We ran PBEsol on Sn3Ge3Se2Te4 in Cm, No. 8 and found that its average volume per atom is 27.1 Å³ per atom.
When V2CGe MAX phase (at 9 GPa) is calculated with revTPSS, the density of states within about 0.2 eV of the Fermi energy is 0.603 states/eV per atom.